Formula; Space group; Case; Method; Remark; Result
AlN with 4.17% cation-site B doping in the layered-hexagonal (h-BN-type) phase, layers held planar; -; epitaxial constraint: wurtzite-phase (0001), biaxial strain -2%, single quasirandom configuration, Al46B2N48; r²SCAN; not checked against measurements; total energy relative to the wurtzite-structure film 573.7 meV per formula unit
SiH2F_ad → SiHF_ad + H_ad on TiSi2(021) (C49 phase, Si termination, axes b > c > a); -; -; RPBE//rev-vdW-DF2; the surface itself rearranges; barrier height from the adsorbed reactant to the transition state 0.53 eV
non-crystalline In–Ga–Zn oxide with [In]:[Ga]:[Zn] = 10:1:1; -; "O atom (bonded to 2 In, 1 Ga and 1 Zn; 3.96 Å from the defect) at interstitial H (charge -1; as H on metal; nearest metals In at 1.8 Å, In at 2.1 Å, Ga at 2.9 Å, In at 3.6 Å and In at 3.7 Å)"; HSE06 on r²SCAN geometries; "such values missed their lab check; a learned potential made the glass; usually not the lowest form at this charge"; oxygen-17 quadrupolar coupling C_Q 2.06 MHz
monoclinic HfO2; P21/c; C on O's site next to S on O's site, charge 0, on the O site with 3 Hf at 2.04 to 2.14 Å and the O site with 4 Hf at 2.14 to 2.25 Å; r²SCAN; -; "net atomic charge from Bader analysis for one Hf atom 2.1 Å from the center of the defect 2.48 e; net atomic charge from Bader analysis for one O atom 2.4 Å from the center of the defect -1.34 e; net atomic charge from Bader analysis for one O atom 2.6 Å from the center of the defect -1.30 e; net atomic charge from Bader analysis for one Hf atom 2.6 Å from the center of the defect 2.55 e; net atomic charge from Bader analysis for one O atom 2.7 Å from the center of the defect -1.29 e; Hf Bader charge averaged over 2 atoms located 2.7 Å from the center of the defect 2.55 e"
otherwise H-terminated 4H-SiC(0001) with bilayer steps; -; reaction Cl* + H* → HCl(g) (recombinative desorption) at an atom of a step's edge and the lower terrace's nearest (C-Cl and Si-H), 2.62 nm² supercell; r²SCAN+rVV10; not checked against measurements; "reaction energy ΔEr to the isolated products 2.45 eV; reaction energy to the adsorbed products, before desorption 2.27 eV; desorption energy E_des (gaseous product) 0.18 eV"
cleavage of hydrogen from surface-bound SiHF3, with SiF3 and H both staying adsorbed, on CoSi2(111) terminated by silicon; -; -; RPBE//rev-vdW-DF2; DFT didn't follow the whole path; "barrier height from the adsorbed reactant to the transition state 0.70 eV; transition-state energy referenced to the vapor-phase reactant 0.79 eV"
hydroxylated (-111) surface of monoclinic ZrO2 with 4.5 bridging OH groups per nm²; -; "surface Zr atom (bonded to 6 O, and to F of the adsorbate; 1.7 Å below the adsorbate-free surface's top heavy atom) beside reacted HF (split into F (on Zr) and H (on O)), coverage 0.75 × 10¹⁴ cm⁻²"; r²SCAN on r²SCAN+rVV10 geometries; other products may be lower; "ground-state QTAIM charge of Zr 2.68 e; net Bader charge of the core-ionized zirconium atom, core-hole charge included 2.74 e"
N on O's site in amorphous In-Ga-Zn oxide (In:Ga:Zn = 5:1:3); -; mean over sites, Fermi level at the conduction band minimum, against ½N2 and ½O2; HSE; "a learned potential made the glass; not checked against measurements, and a related check on crystals missed"; "formation energy in charge state +1 5.24 eV; formation energy in charge state -1 4.18 eV"
the aqueous cleavage of the Si-Cl bond of Si(SiH3)3-Cl (a cluster model of silicon after a halogen's etch) by HO2⁻ (keeping its O-O bond); -; 3 further explicit waters, etchant at 1 mol/L, an alternative to the lowest path found, associative path; ωB97M-V/SMD//B3LYP-D4; "this method missed its lab check; rough, as a constrained structure stands in for a saddle"; ΔG‡(25 °C, largest rise from reactants or any earlier minimum) 39.8 kJ/mol
bare Cu(111) surface; -; ordered monolayer of the thiol C8H18S (R-SH → RS* + ½ H2, R = octyl), molecules packed at 3.64 per nm², 1 to a cell; BEEF-vdW on rev-vdW-DF2 geometries; not checked against measurements; bare-surface work function Φ0 4.99 eV
SiMe3F adsorbed on β-Si3N4(0001) with 6.0 NH2 and 6.0 NH per nm²; -; molecular adsorption, coverage 0.67 nm⁻²; RPBE-D3//r²SCAN+rVV10; not checked against measurements; electronic adsorption energy ΔE_ads, exothermic negative -0.47 eV
(10-10) surface of AlN with one NH2 group bound to each outermost aluminum atom and one hydrogen atom to each outermost nitrogen atom; -; "O atom (in ClMoO2; bonded to Mo; accepting an H bond from N; one of 2 alike) of the adsorbed product of the step N-H* + MoO2Cl2 → N-MoO2Cl* + HCl, coverage 1.08 × 10¹⁴ cm⁻²"; HSE06 ΔSCF on r²SCAN+rVV10 geometries; "not checked against measurements; the product may have lower forms"; O 1s binding energy shift relative to O bonded to Mo in gas-phase MoO2Cl2 -4.12 eV